Simulation summary

* SnPbGeCSi8 (P1): TM (remark: doubtful: it includes the strain energy of another functional's geometry) energy of mixing from SnPbGe2Si8 and SnPbC2Si8 in the P1 structure 28.75 meV/atom